DFT results

We ran r²SCAN on BaAgMnSe3 in P21/m and found that its plasma frequency is 0.68 eV, its rms Fermi velocity is 1.44 ×10⁵ m/s, its resistivity times mean free path is 172 ×10⁻¹⁶ Ω m², its lowest plasma frequency is 0.40 eV, its highest plasma frequency is 0.94 eV and its resistivity times mean free path along best axis is 100 ×10⁻¹⁶ Ω m². We ran r²SCAN on Sc5CrRu6 in Immm and found that its plasma frequency is 5.03 eV, its rms Fermi velocity is 5.19 ×10⁵ m/s, its resistivity times mean free path is 11.5 ×10⁻¹⁶ Ω m², its lowest plasma frequency is 4.73 eV, its highest plasma frequency is 5.50 eV and its resistivity times mean free path along best axis is 9.71 ×10⁻¹⁶ Ω m². We ran r²SCAN on Ni2Cu2AuZn2 in C2/m and found that its plasma frequency is 6.25 eV, its rms Fermi velocity is 6.38 ×10⁵ m/s, its resistivity times mean free path is 8.27 ×10⁻¹⁶ Ω m², its lowest plasma frequency is 6.10 eV, its highest plasma frequency is 6.52 eV and its resistivity times mean free path along best axis is 7.52 ×10⁻¹⁶ Ω m². We ran r²SCAN on La12MgAl3 in P4/mmm and found that its plasma frequency is 3.34 eV, its rms Fermi velocity is 3.24 ×10⁵ m/s, its resistivity times mean free path is 16.1 ×10⁻¹⁶ Ω m², its lowest plasma frequency is 3.17 eV, its highest plasma frequency is 3.42 eV and its resistivity times mean free path along best axis is 14.9 ×10⁻¹⁶ Ω m².